Simulation summary

Cu2HgSiS4 in I-42m, tetragonal was studied in DFT (LDA), where its directional harmonic mean hole mass ⟨1/m_h*⟩⁻¹ equals 0.311 m_e. Ca3Ta2O8 in R-3m, rhombohedral was studied in DFT-PBEsol (remark: doubtful), where its directional harmonic mean hole mass ⟨1/m_h*⟩⁻¹ equals 2.531 m_e. Cs2Li2ThO4 in C2/m was studied in DFT-r2SCAN (remark: doubtful), where its directional harmonic mean hole mass ⟨1/m_h*⟩⁻¹ equals 2.604 m_e. Within DFT-r2SCAN, Ba3SSe2 in Immm, orthorhombic is found to have a directional harmonic mean hole mass ⟨1/m_h*⟩⁻¹ of 0.565 m_e. Within SCAN, W4SeS3Te4 in Cm, monoclinic is found to have a directional harmonic mean hole mass ⟨1/m_h*⟩⁻¹ of 1.282 m_e. NaK2TlBr4 in Cmmm, orthorhombic was studied in DFT-r2SCAN, where its directional harmonic mean hole mass ⟨1/m_h*⟩⁻¹ equals 2.017 m_e, its largest normal-mode wavenumber at the simulation cell's Brillouin-zone center equals 150.4 cm^-1 and its mixing energy relative to NaTl3Br4 and NaK3Br4 in the Cmmm structure equals -4.691 meV atom⁻¹. Within mTASK, HfPt2Se5Te in Cm is found to have a directional harmonic mean hole mass ⟨1/m_h*⟩⁻¹ of 0.782 m_e. Within DFT-r2SCAN, LiNaAg2Se2 in P-3m1, trigonal is found to have a directional harmonic mean hole mass ⟨1/m_h*⟩⁻¹ of 0.202 m_e.